Computed values

| Formula | Case | Method | Ta-Br distance (bond that the reaction breaks) [Å] | Ta-Br Mayer bond order (bond that the reaction breaks) | Al-H distance (bond that the reaction breaks) [Å] | Al-H Mayer bond order (bond that the reaction breaks) | Ta-H distance (bond that the reaction forms) [Å] | Ta-H Mayer bond order (bond that the reaction forms) |
|---|---|---|---|---|---|---|---|---|
| an intermediate of the gas-phase ligand exchange TaBr5 + AlH3 → TaHBr4 + AlH2Br | singlet, with both the old and the new bonds | ωB97X-D3(BJ) | 2.69 | 0.57 | 1.70 | 0.39 | 1.88 | 0.50 |